Calculated properties

With DFT (r2SCAN), we obtain for Zr$_{5}$Pt$_{2}$N$_{4}$ (P$\bar{3}$m1) an E$_{f}$ of -1.6 eV/atom.
With DFT (r2SCAN), we obtain for Ir$_{3}$CsO$_{6}$ (P$\bar{3}$1m) an E$_{f}$ of -0.9 eV/atom.
With DFT (r2SCAN), we obtain for LuPtAs (P-6m2) an E$_{f}$ of -1.2 eV/atom.
Calculations on Sc7Al9O24 (Cm) with DFT (r2SCAN) yield an E$_{f}$ of -3.5 eV/atom.